GaInSb<sub>2</sub> (P3m1, trigonal), (11-20) face, t<sub>film</sub> = 8.9 Å / PET-OMat-S (machine-learned potential) / surface energy per unit area: 0.32 J m-2
TiHfPb<sub>2</sub>O<sub>6</sub> (I4mm, tetragonal), V<sub>O</sub>[0] (next to 1 Ti), 30-atom supercell, referenced to the pure elements / DFT-PBE / defect formation enthalpy ΔH<sub>f</sub>: 4.98 eV
Ca<sub>4</sub>SiGe (P4/mmm, tetragonal), (101) face, t<sub>film</sub> = 16.4 Å / PBE0@PBE / theoretical smallest valence-to-conduction band gap at the same k-point: 1.832 eV
ZnCd<sub>2</sub>Te<sub>3</sub> (I-4m2, tetragonal), (100) face, t<sub>film</sub> = 4.6 Å / PBE+D3(BJ) / ionization potential (IP): 5.35 eV